First-principles data

Formula & Case & Method & Remark & Result \\
\hline
Y-doped polar orthorhombic HfO$_{2}$ (Pca2₁) with Y on 6.25% of cation sites and charge-compensating vacancies on 1.56% of O sites & (111) layer, 0% biaxial strain, one quasi-random Hf$_{30}$Y$_{2}$O$_{63}$ structure, lowest polarization-inversion path found with no constraint on the path, 32 formula units & HSE06 on r2SCAN+rVV10 geometries & not checked against measurements & energy barrier for polarization reversal 41.2 meV per formula unit \\
adsorbed atomic Br on Si-terminated TaSi$_{2}$(10$\bar{1}$2) precovered with 3.9 × 10¹⁴ Cl atoms/cm² & in-plane cell area 1.53 nm² & RPBE//rev-vdW-DF2 & the same calculation in rev-vdW-DF2 missed its lab check on clean surfaces & energy of adsorption (negative = exothermic) -2.49 eV; weakening of adsorption relative to the clean surface (positive if weaker) 0.14 eV \\
Co at the Σ9 (114)[1$\bar{1}$0] symmetric tilt grain boundary in fcc Rh & solute concentration per unit boundary area: 0.82 nm⁻² & r2SCAN meta-GGA & this method missed its lab check & segregation energy at the most stable site, relative to the most stable site in bulk Rh (negative = bound) -0.19 eV \\
aqueous cleavage of the Si-N bond of SiH3-NHSiH3 (a cluster model of hydrogen-rich nitride or polysilazane) by F⁻ & 3 extra explicit H2O, [etchant] = 1 M, associative pathway & ωB97M-V/SMD//B3LYP-D4 & this method missed its lab check; rough, as its top isn't a saddle; ωB97M-V's Si-N barriers are far below those from measured etch rates & log10 of the Eyring rate constant per bond (s⁻¹) at 25 °C and 1 M etchant -0.9; log_10 of the second-order transition-state theory rate constant per bond in M⁻¹ s⁻¹ (25 °C, dilute limit) -0.9 \\
amorphous Sc$_{2}$O$_{3}$ with one added Rh atom & q = +2, average of the lowest-energy sites of the cells & r2SCAN meta-GGA & a learned potential made the glass & Bader charge of Rh 0.84 e; total magnetic moment 1 μB \\
the first intermediate in the aqueous cleavage of the Ga-O bond of Ga(OH)2(H2O)-OSi(OH)3 (a cluster model of a silicate of Ga) by H3PO4 & 3 further explicit waters, etchant at 1 mol/L, a path on which the metal first binds the new group; at this point: with the bond whole and a new group other than water on the metal & ωB97M-V/SMD//B3LYP-D4 & - & bond order (Wiberg) of the Ga–O linkage to the departing fragment 0.61; IAO atomic charge at the Ga centre 1.36 e; q$_{IAO}$(leaving O) -1.02 e \\
Mo(110)-(2×1) with 0.5 ML of O in threefold hollow sites & O atom (in C4H9O; bonded to C, and to 2 Mo of the surface) of reacted Hf(OtBu)4 (split into C12H27HfO3 (on O) and C4H9O (on Mo)), θ = 0.55 nm⁻² & RPBE ΔSCF on r2SCAN+rVV10 geometries & its lab check passed, but had no case like this; other products may be lower & O 1s core-level binding energy relative to E$_{F}$ (calibrated against one experimental peak) 530.80 eV \\
CH$_{3}$CHCH(ads) → CH$_{2}$CHCH(ads) + H(ads) on Al/Cu-terminated η2-CuAl(001) in the b < c < a axis setting & - & rev-vdW-DF2 & - & transition-state C–H bond length for the bond being broken 1.66 Å; ν‡ (magnitude of the imaginary frequency, fixed slab) 868 cm^-1; net adsorbate charge at the transition state from Bader analysis -1.38 e; ZPE difference between transition state and initial state -0.18 eV \\